| Formula | System | Functional | Remark | Thermochemical threshold energy at 0 K [eV] |
|---|---|---|---|---|
| reaction BH₂(NH₃)(g) + e⁻ → BH(NH₃)⁻(g, weakly bound fragment complex) + H(g) | - | B2GP-PLYP-D3(BJ)//ωB97X-D3(BJ) | not checked against measurements | 4.40 |
| electron-induced dipolar dissociation of gaseous HCNH into H⁻ and HNC⁺ | parent molecule: iminomethyl radical | ωB97M-V//ωB97X-D3(BJ) | not checked against measurements | 12.75 |
| H⁻ formation from gas-phase HfH by electron attachment with loss of atomic Hf | - | PBE0-D3(BJ)//ωB97X-D3(BJ) | not checked against measurements; an atom's spin-orbit lowering may be too small | 2.07 |
| gas-phase electron-impact dissociative ionization TiCl₂Br + e⁻ → Cl⁺ + TiClBr + 2e⁻ | - | PBE0-D3(BJ)//ωB97X-D3(BJ) | not checked against measurements | 17.41 |
| gas-phase dissociative electron attachment e⁻ + La(iPrCp)2 → La(iPrCp)⁻ + iPrCp | - | ωB97M-V//ωB97X-D3(BJ) | not checked against measurements | 3.72 |
| the gas-phase dissociative ionization e⁻ + CF3CH2OH → CF3CHOH + H⁺ + 2 e⁻ | parent molecule: 2,2,2-trifluoroethanol | PBE0-D3(BJ)//ωB97X-D3(BJ) | - | 17.52 |
| gas-phase electron-impact dissociative ionization PbH₃ + e⁻ → H⁺ + PbH₂ + 2e⁻ | - | r²SCAN-D4//ωB97X-D3(BJ) | not checked against measurements | 15.04 |
| dissociative electron attachment to gas-phase CoO(OH)₂ yielding O⁻ and Co(OH)₂ | - | r²SCAN-D4//ωB97X-D3(BJ) | not checked against measurements | 1.98 |
| the gas-phase dissociative electron attachment e⁻ + SiH2(OSiH3) → SiH(OSiH3) + H⁻ | - | ωB97M-V//ωB97X-D3(BJ) | not checked against measurements | 1.52 |
| the gas-phase dissociative ionization e⁻ + SiCl2Br2 → SiClBr2 + Cl⁺ + 2 e⁻ | - | PBE0-D3(BJ)//ωB97X-D3(BJ) | not checked against measurements | 17.41 |
| gas-phase electron-impact dissociative ionization RuHF + e⁻ → H⁺ + RuF + 2e⁻ | - | ωB97M-V//ωB97X-D3(BJ) | not checked against measurements; unsure, as CCSD(T) disagrees; a ground state's spin is unsure | 16.00 |
| the gas-phase dissociative ionization e⁻ + RuCpH → RuCp⁺ + H + 2 e⁻ | - | r²SCAN-D4//ωB97X-D3(BJ) | not checked against measurements | 8.98 |